First-principles data

HSE06-D3(BJ)//r2SCAN+rVV10 with a ωB97M-V cluster correction run on Si(100)-(2×1), with one Cl on each dimer atom, etch step Cl2(g) → Cl (held as an anion, near the surface but with no covalent bond to it) + Cl (on the site's own Si and its neighbour Ge), with the surface's Si-Ge parted (the first reaction of Cl2 near the Si-Ge back bond of (*Ge)2(*GeCl)SiCl; Ge in place of three of the site's Si neighbours), 1.18 nm² cell (remark: not checked against measurements) finished: adsorption energy ΔE_ads of the unreacted species (more negative = more strongly bound) = -0.18 eV, reaction energy from separated reactants to product = 0.33 eV
r2SCAN+rVV10 run on α-cristobalite SiO2(101) slab terminated by 4.9 single Si–OH groups per nm² of surface, etch step (*O)SiF(CH3)2 + HCl(g) → *OH + SiClF(CH3)2(g) (HCl breaking the last Si-O back bond), supercell cross-section 1.63 nm² (remark: not checked against measurements) finished: adsorption energy ΔE_ads of the unreacted species (more negative = more strongly bound) = -0.39 eV, energy of the separated products relative to the separated reactants = 0.44 eV, ΔE_rxn from isolated reactants to adsorbed products (before desorption) = -0.07 eV, desorption energy E_des of the volatile product = 0.51 eV
r2SCAN+rVV10 run on H-terminated Ge(111) (one H per surface Ge atom), etch step (*Ge)GeH2Cl + H2O(g) → *GeH + GeH2Cl(OH)(g) (H2O breaking the last Ge-Ge back bond), supercell cross-section 1.25 nm² (remark: not checked against measurements) finished: adsorption energy ΔE_ads of the unreacted species (more negative = more strongly bound) = -0.24 eV, energy of the separated products relative to the separated reactants = 0.40 eV, ΔE_rxn from isolated reactants to adsorbed products (before desorption) = 0.21 eV, desorption energy E_des of the volatile product = 0.19 eV